DFT results

Within r²SCAN+U, MnCrF4 [P21/c, no. 14] is found to have a splitting between the top valence band and the next same-spin band of 0.87 eV.